compound; symmetry; method; high-frequency dielectric constant ε_∞ (r2SCAN); measured
CsTaB2O6; Pmn21; r²SCAN; 3.18; -
CsAgBr2; Cmcm; r²SCAN; 3.38; -
magnesium indium telluride (MgIn2Te4); I-42m; r²SCAN; 7.73; -
AgZnF3; Pm-3m; r²SCAN; 2.85; -
PbTi3O7; P21/m; r²SCAN; 5.94; -
Re2Se3S; P-1; r²SCAN; 11.82; -
lithium metasilicate (Li2SiO3); C2221; r²SCAN; 2.59; -
Th2SbON; I-4m2; r²SCAN; 12.99; -
BaHg2F6; P-6; r²SCAN; 3.29; -
PdRhSe2I2; C2/m; r²SCAN; 17.67; -
LiBaYSe3; P21/m; r²SCAN; 5.40; -
plumboselite (Pb3O2(SeO3)); Cmc21; r²SCAN; 5.04; -
gallium germanium telluride (GaGeTe); P-3m1; r²SCAN; 10.02; -
Bi2OS2; P4/nmm; r²SCAN; 13.56; -
B1 sodium fluoride; -; r²SCAN; 1.81; electronic permittivity 1.7 (table mostly at 300 K)
RbAuSe; Cmcm; r²SCAN; 4.58; -